Simulation summary

W₂Mn₃Si (space group P6₃/mmc, hexagonal) (-2.4% [0001] uniaxial strain) was studied in AM05, where its net magnetization equals 0.61 Bohr magnetons per atom.
Hf₂ZrSe₆ (space group P3̄1m, trigonal) (pressurized to 1.5 GPa) was studied in PET-MAD-S 1.6+D3(BJ) (machine-learned potential) (remark: without LO-TO splitting), where its top zone-centre optical mode equals 241 cm^-1.